Computed values

* ZnHfN2 (11-20) surface (space group P3m1, trigonal), thickness t = 6.5 Å: PET-OMat-S (machine-learned potential) surface energy per unit area 1.43 J/m^2
* BaAu2Sn2 (space group P4/nmm), (100) surface, 9.5 Å film: r2SCAN WF 3.74 eV
* AgIn4 (space group I4/mmm): WC wavenumber of the lowest-lying optical phonon at the Brillouin zone centre (negative if imaginary) 15.93 cm-1
* Cu3Au-type Ni3In: PBEsol N(E) within ~0.4 eV of E_F 1.141 states/eV per atom, largest local spin magnetic moment μ_spin 0.251 μ_B
* Cu2InSn (001) surface (space group Pmmn, orthorhombic), thickness t = 21.3 Å: r2SCAN N(E) within ~0.2 eV of E_F 0.356 states/eV per atom
* Ti2PdSiGe (space group Pmc2_1, orthorhombic): PBEsol incompressibility 161 GPa
* Cr23C6 (space group Fm-3m, cubic), vanadium dopant on a chromium site (12-fold site), 1 out of 23: HSE06 energy of substitution -1.67 eV
* V4C2PS (space group P-6m2), (11-20) surface, 7.6 Å film: LDA WF 5.30 eV
* Ba2CaPt7B2 (space group C2/m), neutral Pt-on-Ba antisite, 36-atom cell: r2SCAN avg. 1NN radial relaxation around the defect (+ outward, − inward) -0.053 Å, largest displacement of a host atom 0.371 Å
* Hf4ZnN2 (space group P2_1/m, monoclinic), neutral zinc monovacancy (VZn), 28-atom host supercell, chemical potentials taken from the elemental phases: MACE-MPA-0 (machine-learned potential) defect formation enthalpy ΔH_f 1.21 eV
* ordered Cd0.8Hg0.2Se0.2Te0.8 (010) surface (space group Cm, monoclinic), thickness t = 4.5 Å: r2SCAN+SOC (remark: doubtful: it includes the strain energy of another functional's geometry) surface energy per unit area 0.22 J/m^2
* Ti5V3C2N2 (010) surface (space group Cm, monoclinic), thickness t = 3.4 Å: HSE06 calculated E_gap 0.00 eV